Calculated properties

Task: estimate the r2SCAN+rVV10 result for a slab model of the monoclinic ZrO2 (001) surface (P21/c, free-standing, 2 cation layers) (bare) (remark: not checked against measurements; it may have no barrier to the lower form; only metastable).
Answer: mean bond length in cation layer 1 (counted from the surface, mean of both faces) 2.062 Å

Q: What does r2SCAN+rVV10 give for a free-standing (112) film of 8 cation layers cut from tetragonal (P42/nmc) Hf0.5Zr0.5O2 (indexed on a 3.6 × 3.6 × 5.2 Å cell, Hf and Zr in alternate planes, bare) (remark: not checked against measurements; the film left that phase as it relaxed, and what it became depends on the search)?
A: The mean bond length in cation layer 1 (counted from the surface, mean of both faces) is 2.068 Å, the mean bond length in cation layer 2 (counted from the surface, mean of both faces) is 2.130 Å, the mean bond length in cation layer 3 (counted from the surface, mean of both faces) is 2.133 Å and the mean bond length in cation layer 4 (counted from the surface, mean of both faces) is 2.138 Å.

Q: What does r2SCAN+rVV10 give for a slab model of the orthorhombic Pca21 HfO2 (001) surface (free-standing, 6 cation layers) (polar axis c, at -3% biaxial strain, with 1 × (OH⁻ added on the positive face and H⁺ added on the negative face) per 25 Å² cell) (remark: not checked against measurements)?
A: The mean bond length in cation layer 1 (counted from the polarization's positive face) is 2.066 Å, the mean bond length in cation layer 2 (counted from the polarization's positive face) is 2.107 Å, the mean bond length in cation layer 3 (counted from the polarization's positive face) is 2.106 Å, the mean bond length in cation layer 4 (counted from the polarization's positive face) is 2.106 Å, the mean bond length in cation layer 5 (counted from the polarization's positive face) is 2.105 Å and the mean bond length in cation layer 6 (counted from the polarization's positive face) is 2.075 Å.